ωB97M-V//r2SCAN+rVV10 gives the reaction Mn(OH)* + Cl* → Mn vacancy + MnCl(OH)(g) at a top Mn atom (originally bonded to 5 Cl) on MnCl2 (10-14) surface (lateral cell area of 1.58 nm²) (remark: not checked against measurements) an energy required for desorption of the etch product of 3.65 eV.

HSE06 on r2SCAN geometries gives As-site Bi in the core of the 30° As-core Shockley partial in GaAs (F-43m, no. 216) (Burgers vector 1/6⟨112⟩, line along ⟨110⟩, glide plane (111), core structure: glide set, with its core atoms paired along the line, one defect per 16.0 Å of line) (remark: not checked against measurements) a thermodynamically stable defect charge state at the core, midgap Fermi level of 0.00 e, a thermodynamically stable defect charge state in bulk, midgap Fermi level of 0.00 e and a (0/-2) transition level above the bulk valence band maximum for the defect at the dislocation core of 0.88 eV.

r2SCAN meta-GGA predicts that interstitial vanadium in NiSi (Pnma, no. 62) (remark: not checked against measurements; it pushes an atom of Ni off its site) has a V defect formation energy (reference: elemental bulk V) of 1.75 eV.

r2SCAN molecular dynamics gives the recoil ejection of SiCl from the surface of Si0.5Ge0.5(100) (2×1), H-capped on every dimer atom, with 3.3 nm⁻² of the H exchanged for Cl (8.046 eV center-of-mass recoil of SiCl along the outward normal, with its Si atom 1.93 Å below the highest atom and 3 Si-Ge bonds to the substrate, cell area 1.22 nm², T = 0 K, one trajectory) a max. displacement in the slab as the SiCl group gets clear of 1.06 Å.

harmonic transition-state theory on RPBE//rev-vdW-DF2 predicts that the reaction Ni(CH2CHCH2)(Cp)* → Ni(Cp)* + CH2CHCH2* on Ni-terminated δ-Ni2Si(100) (axes b < a < c) precovered with 3.8 Cl per nm² (simulation cell of 1.05 nm² in the surface plane) (remark: the barrier may be too high, as the path starts above the reactants' lowest state; the layer rearranges into a higher form than its reference, and a lower one may exist; may be too fast, as any rise to the separated fragments isn't counted) has a log10 of the reactive sticking coefficient at 300 °C, neglecting site blocking by the layer of -10.8.

HSE06 on r2SCAN geometries predicts that KTaO3 (Pm-3m, no. 221) (cubic perovskite, uniaxial tensile stress along [100], all other stress components zero) (remark: past the first instability in r2SCAN; on a coarse k-mesh that may miss the band edges) has an Eg at the highest stress reached with r2SCAN of 2.52 eV.

HSE06 on r2SCAN+rVV10 geometries predicts that R3m γ-InSe with 6.25% Cl_Se (Cl concentration 1.1×10²¹ cm⁻³) (layered bulk, ordered neutral dopant array, site with 3 nearest In in its layer's upper half along z, undoped-host r2SCAN+rVV10 cell, no SOC) (remark: this method missed its lab check) has an increase in the optical gap ΔEg,opt (undoped host, rigid bands, equal electron density) of 1.026 eV, an electron optical mass (pristine host, rigid-band model, same carrier concentration) of 0.389 m_e and an unscreened plasma frequency ħω_p (rigid-band model of the undoped host, same electron density) of 1.94 eV.

r2SCAN meta-GGA gives an O atom (bonded to 1 In, 2 Ga and 1 Zn; 3.36 Å from the defect) at an O vacancy (charge +2; the missing O was bonded to 4 Zn; nearest metals Zn at 2.2 Å, Zn at 2.5 Å, Zn at 2.6 Å, Ga at 3.3 Å and Ga at 3.6 Å) in amorphous indium gallium zinc oxide with an atomic ratio of In:Ga:Zn = 1:1:2 (remark: not checked against measurements; a learned potential made the glass; without the cell's charged background, about 0.2 eV higher per unit of positive charge; with the core hole its sign may differ) an O 1s binding energy shift without final-state effects, relative to the O average in the defect-free film of 0.30 eV and an O 1s binding energy shift in the initial-state approximation, relative to the same atom without the defect of 0.05 eV.

rev-vdW-DF2 gives the reaction Co(Me-amd)2* → Co(CH3NC(CH3)NCH2)(Me-amd)* + H* on Co/Si-terminated CoSi(100) precovered with 6.4 Cl per nm² (1.56 nm² cell, Me-amd: N,N'-dimethylacetamidinate) (remark: this method missed its lab check on clean surfaces' barriers; the barrier may be far too high, as the path may not begin at the reactant's lowest pose; the surface itself rearranges; the layer rearranges into a higher form than its reference, and a lower one may exist; the barrier may be too low, as DFT didn't follow the whole path) a forward activation barrier from the adsorbed reactant of 0.93 eV and a TS energy vs. gas-phase reactant of -1.91 eV.

PBEsol on HSE06 geometries predicts that Ag on Ge's site in diamond-cubic Ge (Fd-3m) (at the measured lattice, charge -2, spin 1/2, about Cs symmetry, nucleus: Ge with 4 Ge at 2.44 to 2.45 Å, 3.99 Å from the atom with the most spin, mean of 3 alike) (remark: probably depends on the cell's size; sensitive to the k-mesh) has an integrated spin magnetization in the atom's Voronoi volume of 0.019 electrons.

TASK gives O interstitial near SiO2 on both polar faces of GaN (6.2 Å into the amorphous SiO2 from interface 1, the Ga face, (0001), of GaN against SiO2, bonded to 1 O + 1 Si at charge +1, bonded to 1 Ga + 1 Si at charge -2) (remark: one site in one model; shallow levels aren't counted; its depth differs with its charge) a thermodynamically stable charge state for EF at the GaN valence band maximum of 0.00 e and a thermodynamically stable charge state at EF = E_CBM in GaN of -2 e.

HSE06-D3(BJ)//r2SCAN+rVV10 predicts that the reaction O-H* + Si2Cl6 → O-Si(SiCl3)Cl2* + HCl (first ligand exchange; SiCl3 = trichlorosilyl) on hydroxylated m-HfO2(-111) slab carrying 2.3 terminal OH, 2.3 bridging OH and 2.3 H2O per square nanometre (periodic cell with a 1.31 nm² cross section) has a calculated thin-slab Eg including surface states prior to reaction of 5.84 eV, an energy of the slab's highest occupied state with respect to vacuum prior to reaction of -7.30 eV and a position of the initial slab's lowest empty electronic state relative to E_vac of -1.46 eV.

r2SCAN meta-GGA gives substitutional Ga on an Hf site near the amorphous HfO2/amorphous InGaZnO4 interface (site in the amorphous HfO2 film, 5.9 Å off interface 2, CN = 7 (O)) (remark: one site in one model; a metastable level in HSE06; the glass itself may hold the carrier; involves a charge at which the stack's own anions bond to each other; the same calculation in HSE06 missed its lab check) a +1/0 trap level above the valence band edge of amorphous InGaZnO4 of 0.91 eV.

r2SCAN meta-GGA predicts that an excess Sn atom in non-crystalline Ru80P20 (initial guess: largest voids, structure relaxed, mean across sites) (remark: not checked against measurements; a learned potential made the glass) has a solution energy with respect to elemental bulk Sn of 0.83 eV and a saddle-point solution energy of the lowest-barrier hop vs. bulk Sn of 2.68 eV.

harmonic transition-state theory on optB88-vdW//rev-vdW-DF2 gives the splitting of an adsorbed N2H4 molecule into 2 NH2 adspecies on Rh(100) (remark: the same calculation in rev-vdW-DF2 missed its lab check on barriers) a base-10 logarithm of the forward reaction rate constant in s⁻¹ at 200 °C of 10.5, a base-10 logarithm of the forward reaction rate constant in s⁻¹ at 300 °C of 11.0, a base-10 logarithm of the forward reaction rate constant in s⁻¹ at 400 °C of 11.4, a log10 of the backward rate constant in site⁻¹ s⁻¹ at 300 °C and unit coverages of -6.0 and a log10 of the reaction probability per incident gas molecule at 300 °C of 0.0.

HSE06 on r2SCAN+rVV10 geometries gives polar orthorhombic (Pca21) Hf0.25Zr0.75O2 with Mg on 6.25% of the cation sites and compensating vacancies on 3.12% of the O sites (stress-free, one quasi-random Zr23Hf7Mg2O62 cell, uniform polarization reversal through the tetragonal structure) a calculated Eg (at the transition state) of 5.49 eV.

HSE06 hybrid DFT gives iron incorporated on the niobium sublattice in rhombohedral LiNbO3 (R3c, no. 161) (remark: this charge state isn't settled) a minimum Fe–O interatomic distance in charge state +6 of 1.69 Å, an off-center distance of the Fe dopant, charge state +6 of 0.89 Å, a minimum Fe–O interatomic distance in charge state +4 of 1.83 Å, an off-center distance of the Fe dopant, charge state +4 of 0.69 Å, a minimum Fe–O interatomic distance in charge state 0 of 1.74 Å and an off-center distance of the Fe dopant, charge state 0 of 0.02 Å.

ωB97X-D3(BJ) gives gaseous Ta(BCl2NC(CH3)3)(N(CH3)2)3Cl (remark: a species has a lower, rearranged form) a dipole moment of 5.34 D.

HSE06 hybrid DFT gives F interstitial in an amorphous In-Zn mixed oxide (In:Zn = 1:1 by moles of metal) (averaged over sites) (remark: a learned potential made the glass; not checked against measurements; a lower hop is often missed; one hop doesn't show how mobile it is) a minimum hopping barrier Eb of F in charge state -1 of 0.97 eV.

rev-vdW-DF2 gives the SiCH3* + H* → CH4* + Si* step on the Co/Si-terminated (110) facet of CoSi2 a TS C···Si distance (bond cleavage) of 2.11 Å, a transition-state C–H distance for the bond being formed of 1.46 Å, a magnitude of the imaginary vibrational wavenumber at the saddle point, slab kept rigid of 1248 1/cm, a Q_ads^TS (Bader, net) of 0.23 e and a ZPE correction to Ea,fwd of -0.07 eV.

harmonic transition-state theory on rev-vdW-DF2 gives the reaction MoHCp2* → MoH(Cp)* + (Cp)* on Si-terminated Mo5Si3(110) (remark: this method missed its lab check on barriers; the barrier may be far too high, as the path may not begin at the reactant's lowest pose) a base-10 logarithm of the forward reaction rate constant in s⁻¹ at 200 °C of 7.7, a base-10 logarithm of the forward reaction rate constant in s⁻¹ at 300 °C of 8.6, a base-10 logarithm of the forward reaction rate constant in s⁻¹ at 400 °C of 9.3 and a log10 of the backward rate constant in site⁻¹ s⁻¹ at 300 °C and unit coverages of -0.2.

r2SCAN+rVV10 gives a single O atom on a freestanding 1H-MoS2 monolayer with one S vacancy in the top surface (translocation transition state) (remark: bonds of the sheet break open; the guest pulls one of the sheet's atoms from its place) a perpendicular height above the median plane of the sheet of -1.24 Å, a Bader charge on O of -1.17 e, a PAW-sphere magnetic moment of O of 0.19 μ_B, a minimum O(guest)–S(sheet) distance of 1.67 Å, a minimum O(guest)–Mo(sheet) distance of 2.05 Å and a maximum atomic displacement Δr_max within the membrane of 1.12 Å.

r2SCAN ΔSCF on r2SCAN+rVV10 geometries gives a surface Ru atom (bonded to 9 Ru, and to Hf of the adsorbate; 0.1 Å below the adsorbate-free surface's top heavy atom) beside intact adsorbed Hf(OtBu)4 on bare Ru(0001) (coverage 0.63 per nm²) (remark: its lab check passed, but had no case like this) a binding energy of the Ru 3d5/2 photoemission line (zero at the Fermi level, calibrated using one measured line) of 279.50 eV, a Ru 3d5/2 binding energy shift relative to the substrate peak of -0.49 eV, a Ru 3d5/2 CLS in the initial-state approximation, relative to the substrate peak of -0.54 eV and a Ru 3d5/2 core-level shift from the substrate line (final-state part only) of 0.05 eV.

ωB97M-V//ωB97X-D3(BJ) predicts that Nb(N(CH3)2)5 + H → Nb(CH3NCH2)(N(CH3)2)4 + H2 in the gas phase has a κ_Eck at 100 °C for the highest-lying TS of 1.7, a κ_Eck at 200 °C for the highest-lying TS of 1.4, a κ_Eck at 300 °C for the highest-lying TS of 1.3 and a κ_Eck at 400 °C for the highest-lying TS of 1.2.